Within GGA-PBEsol, a (100)-oriented slab of HfPtPd2 (t_film ≈ 10 Å, surface ∥ parent {110}_tet, Ag replacing the outermost Pd) is found to have a mean NN distance of 2.724 angstrom, a distance between the outermost atomic planes of 8.166 angstrom and a nearest-neighbour separation between a substitutional atom and the host film of 2.794 angstrom. Ti2WSi2 in P4/mbm was studied in r²SCAN (remark: doubtful: the k-mesh, or the interpolation on it, may be too coarse), where its isotropic shear modulus μ (Hill approximation) equals 127.7 GPa, its polycrystalline Young's modulus (Hill) equals 313.4 GPa, its elastic stiffness coefficient c11 equals 387.0 GPa and its elastic stiffness coefficient c12 equals 143.9 GPa. Within GGA-PBEsol, Mo2RuCu in P4mm is found to have a density of electronic states g(E) within roughly 0.2 eV on either side of the Fermi level of 1.015 states/eV per atom, a mean Fermi speed of 2.588 10⁵ m/s, an isotropic shear modulus μ (Hill approximation) of 63.05 GPa, a polycrystalline Young's modulus (Hill) of 175.2 GPa, an elastic stiffness coefficient c11 of 316.5 GPa and an elastic stiffness coefficient c12 of 262.6 GPa. Experiment gives Pb0.8Sn0.2Te (alloy, Fm-3m) a band gap of 0.21 eV (300 K, p-type, near-surface region, from extrapolation of capacitance curve, electrolyte capacitance-voltage). A (100)-oriented surface of Pb4SnTe5 in Immm (thickness t = 4.5 Å) was studied in LDA, where its calculated VBM–CBM gap equals 1.01 eV.